Calculated properties

r2SCAN with HSE06 band edges gives F on O's site in Sr2ZrO4 (Pbam) (site 4g at 0.21 0.05 0) (remark: further charges may be stable) a unpaired electrons (charge +1) of 0.00 and a unpaired electrons (charge 0) of 1. r2SCAN+rVV10 with HSE06 band edges predicts that a v_Sc center in ScYRb₂Te₄ (No. 10) (remark: further charges may be stable) has a unpaired electrons (charge +1) of 0.00, a unpaired electrons (charge -2) of 1 and a unpaired electrons (charge -3) of 0.00. r2SCAN with HSE06 band edges gives a Be_Al center in Al₂C₃N₆ (No. 167) (remark: further charges may be stable) a unpaired electrons (charge 0) of 1 and a unpaired electrons (charge -1) of 0.00. r2SCAN+rVV10 with HSE06 band edges predicts that a N_Te center in α-gallium telluride (Wyckoff position 4i (0.34, 0, 0.32)) has a unpaired electrons (charge 0) of 1 and a unpaired electrons (charge -1) of 0.00. r2SCAN with HSE06 band edges predicts that Te vacancy in Cu2Al2TeSe3 (C2) has a unpaired electrons (charge +2) of 0.00, a unpaired electrons (charge 0) of 0.00, a unpaired electrons (charge -1) of 1 and a unpaired electrons (charge -2) of 0.00. r2SCAN+rVV10 with HSE06 band edges gives a Co_Mg center in ordered Mg₀.₅Zn₀.₅Te (No. 115) (remark: further charges may be stable) a unpaired electrons (charge 0) of 3 and a unpaired electrons (charge -1) of 2. r2SCAN with HSE06 band edges predicts that a Li_Mg center in ordered Mg₀.₅Zn₀.₅S (No. 26) has a unpaired electrons (charge +1) of 0.00, a unpaired electrons (charge 0) of 1 and a unpaired electrons (charge -1) of 0.00. r2SCAN with HSE06 band edges gives N on O's site in Sr2ZnPdO5 (Cmc21) (site 4a at 0 0.27 0.03) a unpaired electrons (charge +1) of 0.00, a unpaired electrons (charge 0) of 1 and a unpaired electrons (charge -1) of 0.00. r2SCAN with HSE06 band edges gives vanadium at the Al position in WZ aluminum arsenide a unpaired electrons (charge +1) of 1, a unpaired electrons (charge 0) of 2 and a unpaired electrons (charge -1) of 3. r2SCAN with HSE06 band edges gives C on Bi's site in ZrCoBi (F-43m) a unpaired electrons (charge +3) of 0.00, a unpaired electrons (charge +1) of 0.00, a unpaired electrons (charge 0) of 1 and a unpaired electrons (charge -1) of 0.00. r2SCAN+rVV10 with HSE06 band edges gives a v_N center in h-boron nitride (remark: The perfect crystal gains by a distortion that a defect or a carrier set off in another calculation, so it is probably unstable at 0 K, and these numbers are for the undistorted form) a unpaired electrons (charge +1) of 0.00, a unpaired electrons (charge 0) of 1 and a unpaired electrons (charge -1) of 0.00. r2SCAN+rVV10 with HSE06 band edges predicts that a Snᵢ center in SnTiO₃ (No. 11) (remark: further charges may be stable) has a unpaired electrons (charge +4) of 0.00, a unpaired electrons (charge +2) of 0.00, a unpaired electrons (charge +1) of 1 and a unpaired electrons (charge 0) of 0.00. r2SCAN with HSE06 band edges predicts that N on O's site in In2Ti2O7 (C2/m) (site 4i at 0.43 0 0.73) has a unpaired electrons (charge +3) of 2, a unpaired electrons (charge +2) of 1, a unpaired electrons (charge +1) of 0.00, a unpaired electrons (charge 0) of 1 and a unpaired electrons (charge -1) of 0.00. r2SCAN with HSE06 band edges predicts that a Mg_In center in ordered In₁.₅Ga₀.₅O₃ (No. 148) (remark: further charges may be stable) has a unpaired electrons (charge +2) of 1, a unpaired electrons (charge 0) of 1 and a unpaired electrons (charge -1) of 0.00. r2SCAN with HSE06 band edges gives a Sr_Hf center in Sr₇HfB₆O₁₈ (No. 148) (remark: further charges may be stable) a unpaired electrons (charge -1) of 1 and a unpaired electrons (charge -2) of 0.00. r2SCAN+rVV10 with HSE06 band edges predicts that a v_As center in Al₂InAs₃ (No. 9) (at (0.14, 0.09, 0.39), Wyckoff 4a) has a unpaired electrons (charge +1) of 0.00, a unpaired electrons (charge 0) of 1, a unpaired electrons (charge -1) of 0.00, a unpaired electrons (charge -2) of 1 and a unpaired electrons (charge -3) of 0.00. r2SCAN with HSE06 band edges predicts that H vacancy in TlHCO2 (Pnna) has a unpaired electrons (charge +1) of 0.00, a unpaired electrons (charge 0) of 1 and a unpaired electrons (charge -1) of 0.00. r2SCAN with HSE06 band edges gives Ga on Ge's site in GeNb2O6 (Cc) a unpaired electrons (charge +1) of 0.00, a unpaired electrons (charge 0) of 1 and a unpaired electrons (charge -1) of 0.00. r2SCAN with HSE06 band edges gives an Ag_In center in silver indium tungstate (AgInW₂O₈) (No. 13) (remark: further charges may be stable) a unpaired electrons (charge -1) of 1 and a unpaired electrons (charge -2) of 0.00. r2SCAN with HSE06 band edges predicts that a N_B center in Sr₂BN₂F (No. 62) has a unpaired electrons (charge +2) of 0.00, a unpaired electrons (charge +1) of 1, a unpaired electrons (charge 0) of 0.00 and a unpaired electrons (charge -1) of 1. r2SCAN with HSE06 band edges gives a N_Ge center in β-NaFeO2-type zinc germanium nitride a unpaired electrons (charge +1) of 0.00, a unpaired electrons (charge 0) of 1 and a unpaired electrons (charge -1) of 0.00. r2SCAN+rVV10 with HSE06 band edges predicts that a Cuᵢ center in β-tellurium dioxide (remark: further charges may be stable) has a unpaired electrons (charge +2) of 1, a unpaired electrons (charge +1) of 0.00 and a unpaired electrons (charge -1) of 0.00. r2SCAN with HSE06 band edges predicts that a Co_Sc center in calcium scandate (CaSc₂O₄) (No. 227) (remark: further charges may be stable) has a unpaired electrons (charge +2) of 2, a unpaired electrons (charge +1) of 1, a unpaired electrons (charge 0) of 0.00, a unpaired electrons (charge -1) of 3 and a unpaired electrons (charge -2) of 2. r2SCAN with HSE06 band edges predicts that a B_Si center in low carnegieite (AlNaSiO₄) (at (0.22, 0.05, 0.37), Wyckoff 4a) (remark: further charges may be stable) has a unpaired electrons (charge 0) of 1 and a unpaired electrons (charge -1) of 0.00. r2SCAN with HSE06 band edges predicts that an Al_Se center in chalcopyrite copper aluminum diselenide has a unpaired electrons (charge +1) of 0.00, a unpaired electrons (charge 0) of 1 and a unpaired electrons (charge -1) of 0.00. r2SCAN+rVV10 with HSE06 band edges predicts that a v_Cs center in CdCsAsSe₃ (No. 14) (remark: further charges may be stable) has a unpaired electrons (charge 0) of 1 and a unpaired electrons (charge -1) of 0.00. r2SCAN+rVV10 with HSE06 band edges gives a F_S center in TiHf₂S₆ (No. 12) (Wyckoff position 4i (0.37, 0, 0.98)) (remark: further charges may be stable) a unpaired electrons (charge +1) of 0.00 and a unpaired electrons (charge 0) of 1. r2SCAN with HSE06 band edges predicts that a Teᵢ center in lanthanum oxytelluride (La₂O₂Te) (No. 139) has a unpaired electrons (charge +2) of 0.00, a unpaired electrons (charge +1) of 1 and a unpaired electrons (charge 0) of 0.00. r2SCAN+rVV10 with HSE06 band edges gives a Li_Zn center in ordered Mg₀.₅Zn₀.₅Se (No. 26) (remark: further charges may be stable) a unpaired electrons (charge 0) of 1 and a unpaired electrons (charge -1) of 0.00. r2SCAN with HSE06 band edges gives a v_Sb center in GaMg₂SbN₄ (No. 31) a unpaired electrons (charge +3) of 0.00, a unpaired electrons (charge +2) of 1, a unpaired electrons (charge +1) of 0.00, a unpaired electrons (charge 0) of 1 and a unpaired electrons (charge -1) of 0.00. r2SCAN+rVV10 with HSE06 band edges gives a F_O center in C₄H₄BrN₂NaO₃ (No. 15) (Wyck. 8f, x/a = 0.15, y/b = 0.36, z/c = 0.86) a unpaired electrons (charge +1) of 0.00, a unpaired electrons (charge 0) of 1 and a unpaired electrons (charge -1) of 0.00. r2SCAN with HSE06 band edges gives a F_S center in ordered Cd₀.₅Zn₀.₅S (No. 33) (at (0.07, 0.61, 0.64), Wyckoff 4a) a unpaired electrons (charge +1) of 0.00, a unpaired electrons (charge 0) of 1 and a unpaired electrons (charge -1) of 0.00.